Ag2In2TeSe3 (C2) | HSE06 | mean bond length between the In site and its 4 nearest neighbours 2.657 angstrom
CaZnIn (C2/m) | r2SCAN | mean bond length between the In site and its 4 nearest neighbours 2.851 angstrom
monoclinic Y$_2$Cu$_3$In (Cm, No. 8) | r2SCAN | mean bond length between the In site and its 4 nearest neighbours 2.680 angstrom
monoclinic In$_2$ZnSnN$_4$ (Pm, No. 6) | PBEsol | mean bond length between the In site and its 4 nearest neighbours 2.143 angstrom
monoclinic InSi$_3$C$_3$N (Pm, No. 6) | r2SCAN | mean bond length between the In site and its 4 nearest neighbours 2.149 angstrom
In3AlSb4 (Pm) | r2SCAN | mean bond length between the In site and its 4 nearest neighbours 2.828 angstrom
monoclinic InBrI$_2$ (Cm, No. 8) | HSE06+D3 | mean bond length between the In site and its 4 nearest neighbours 2.701 angstrom
monoclinic ordered Na$_3$InAs$_{1.5}$P$_{0.5}$ (Cm, No. 8) | r2SCAN | mean bond length between the In site and its 4 nearest neighbours 2.690 angstrom
monoclinic ScInAu$_2$O$_6$ (P2/m, No. 10) | r2SCAN | mean bond length between the In site and its 4 nearest neighbours 2.087 angstrom
MgAgInTe3 (Cm) | HSE06 | mean bond length between the In site and its 4 nearest neighbours 2.817 angstrom
monoclinic Li$_2$AcInSe$_3$S (Cm, No. 8) | r2SCAN | mean bond length between the In site and its 4 nearest neighbours 2.549 angstrom